Calculated properties

Formula; Symmetry; Case; Theory; Mean atomic volume [Å^3/atom]
Ge3Sn6C; R3m, no. 160; at 1.5 GPa; DFT-LDA; 25.2
Y2InSn; Amm2, no. 38; -; MS1; 27.7